Computed values

Task: estimate the rev-vdW-DF2//r2SCAN+rVV10 result for the reaction C6H5FN* + H* → FC6H4NH2 at a full inhibitor layer of FC6H4NH2 (bound by FC6H4NH2 + OH* → C6H5NF* + H2O; 3.6 per nm²) on amorphous Al2O3 with 7.2×10¹⁴ OH/cm² (supercell area of 1.11 nm²) (remark: r2SCAN+rVV10 missed its lab check on layers' densities and losses; one patch of a glass that a learned potential made; the slab has a lower form).
Answer: activation energy 0.78 eV, reaction energy ΔE, products in the adsorbed state 0.23 eV, E_rxn, separated final state 1.27 eV and energy of desorption of the volatile product 1.03 eV

Q: What does PBEsol (partly with r2SCAN force constants) + T-matrix and Boltzmann transport give for Hf on C's site in C [Fd-3m] (neutral, 1e20 defects/cm³) (remark: the same calculation in r2SCAN missed its lab check; from a small supercell, whose images affect the defect strongly)?
A: The ⟨τ_ph-def⁻¹⟩ at 4 THz (IFC perturbation only) is 0.47 ns⁻¹, the ⟨τ_ph-def⁻¹⟩ at 6 THz (IFC perturbation only) is 2.5 ns⁻¹, the ⟨τ_ph-def⁻¹⟩ at 8 THz (IFC perturbation only) is 8.7 ns⁻¹, the ⟨τ_ph-def⁻¹⟩ at 12 THz (IFC perturbation only) is 130 ns⁻¹, the ⟨τ_ph-def⁻¹⟩ at 16 THz (IFC perturbation only) is 190 ns⁻¹ and the ⟨τ_ph-def⁻¹⟩ at 24 THz (IFC perturbation only) is 130 ns⁻¹.

Q: What does r2SCAN on r2SCAN+rVV10 geometries give for a surface O atom (bonded to Si, and to Sn of the adsorbate; accepting an H bond from O; 0.1 Å above the adsorbate-free surface's top heavy atom) beside reacted Sn(NMe2)4 (turned into C8H26N4Sn (with H2 from the slab, on O)) on α-quartz SiO2(0001) with 9.7 geminal silanols per nm² (coverage 0.70 per nm²) (remark: other products may be lower)?
A: The O Bader charge (ground state) is -1.48 e and the final-state partial charge on O from Bader analysis, including the charge of the core hole is -0.86 e.

Task: estimate the r2SCAN+rVV10 result for a surface O atom (bonded to 2 H and Hf; donating an H bond to O; level with the adsorbate-free surface's top heavy atom) beside reacted HfCl4 (split into Cl3Hf (on Hf and O) and Cl (on Hf)) on HfO2(-111) (monoclinic, hydroxylated, 2.3 terminal OH nm⁻² + 2.3 bridging OH nm⁻²) (adsorbate coverage of 0.76 per nm²) (remark: other products may be lower).
Answer: shortest O–H bond 0.96 Å, largest bond length d(O–H) 1.00 Å, d_O-Hf 2.25 Å and H···O hydrogen-bond length (as donor) 1.66 Å

Task: estimate the optB88-vdW//rev-vdW-DF2 result for the reaction NO* → N* + O* on Si-terminated MnP-type RhSi(011) (axes b < a < c) (remark: the same calculation in rev-vdW-DF2 missed its lab check).
Answer: forward barrier E_a,fwd, referenced to the adsorbed reactant 0.35 eV

Task: estimate the RPBE//rev-vdW-DF2 result for the reaction Si(CH3)3(OC(CF3)(CHC(CF3)(O)))* → hfac* + Si(CH3)3* on Ir(111) (hfac: hexafluoroacetylacetonate) (remark: not checked against measurements).
Answer: ΔE_rxn (species adsorbed separately) -0.05 eV

Q: What does r2SCAN meta-GGA give for the junction with 4 atomic layers of bcc Nb(110) sandwiched between two bcc Mo(110) electrodes (lowest layer listed first, strain within 3.1%, close-packed rows parallel) (remark: this method missed its lab check; an idealized interface)?
A: The work of adhesion between the Nb and the upper Mo is 5.53 J m⁻².

Task: estimate the r2SCAN+rVV10 result for a surface Ru atom (bonded to H, 6 Al and 4 Ru, and to 2 Si of the adsorbate; 0.2 Å above the adsorbate-free surface's top heavy atom) beside reacted trisilylamine (split into H4NSi3 (on Al and Ru) and 5 × H (on Ru)) on bare RuAl(110) (coverage 1.00 per nm²) (remark: other products may be lower).
Answer: d_max(Ru–Si_ads) 2.66 Å

Q: What does r2SCAN meta-GGA give for an unsupported Ø 0.98 nm nanowire with [100] axial orientation, made of tetragonal tantalum phosphide [#109] (periodic Ta8P8 cell of 16 atoms, current parallel to the wire at 300 K, weighted by atomic-sphere projections) (remark: magnetic here, unlike the bulk, perhaps spuriously)?
A: The G_undercoordinated/G_total (ballistic) is 74.0 %.

Q: What does HSE06 hybrid DFT give for the Mn_Ga defect in beta-gallium oxide [#12] (charge +1, spin 3/2, on the Ga site with 6 O at a mean 2.00 Å, about Cs symmetry, nucleus: Mn with 6 O at 1.87 to 1.97 Å, part of the defect and with the most spin)?
A: The integrated spin magnetization in the atom's Voronoi volume is 2.990 electrons, the l = 0 projected spin population in the atom's PAW sphere is 0.017 electrons, the net p-electron spin within the atom's projector augmented-wave sphere is 0.030 electrons and the d-orbital spin population in the atom's PAW sphere is 2.949 electrons.

Q: What does r2SCAN-D4//ωB97X-D3(BJ) give for dissociative electron ionisation of an isolated W(CO)2(NO) molecule into W(CO)2⁺, neutral NO and 2 outgoing electrons (remark: not checked against measurements; a ground state's spin is unsure)?
A: The E_th (thermochemical, 0 K) is 11.16 eV.

Q: What does r2SCAN+rVV10//rev-vdW-DF2 give for the (101) surface plane of tetragonal tungsten disilicide [#139] (outer planes as cut: W/Si/Si/W at depths of 0.0/1.0/2.0/3.0 Å, axes: 3.2 × 3.2 × 7.9 Å) (remark: not checked against measurements)?
A: The E_vac − E_F is 4.0 eV.
In the lab, WSi2 (I4/mmm) shows a work function of 4.7 eV (300 K).

Task: estimate the r2SCAN on r2SCAN+rVV10 geometries result for the reaction Si-O + H2O → Si-OH + H-O of one molecule with one Si-O bond in Si4O5N2 with an amorphous structure (attack on Si bonded to 3 O and 1 N, cleaving one typical 1.62 Å bond to O that bridges 2 Si at 124°) (remark: not checked against measurements; a learned potential made the glass).
Answer: relative energy ΔE of the reactant complex (free gas + empty glass = 0) -0.34 eV

Q: What does HSE06 hybrid DFT give for an ordinary Si-Si bond close to the interface of SiO2 with Si0.75Ge0.25(001) coherently strained to Si (1.4 Å into Si0.75Ge0.25 from interface no. 1, site having 1 O and 3 Si atoms as bonding partners) (remark: one site in one model)?
A: The net spin polarization N↑ − N↓ in charge state 0 is 0.00 μ_B and the shortest Si-Si distance across the vacancy in charge state 0 is 2.27 Å.

Q: What does CCSD(T)//ωB97X-D3(BJ) give for gaseous BH(OH)2 (name: dihydroxyborane) (remark: not checked against measurements)?
A: The ionisation energy (vertical) is 12.46 eV and the IE_ad is 11.34 eV.

Task: estimate the r2SCAN-D4//ωB97X-D3(BJ) result for the gas-phase dissociative electron attachment e⁻ + Ir(hfac)(CO) → Ir(CO) + hfac⁻ (hfac: hexafluoroacetylacetonato) (remark: not checked against measurements).
Answer: E_th (thermochemical, 0 K) -0.12 eV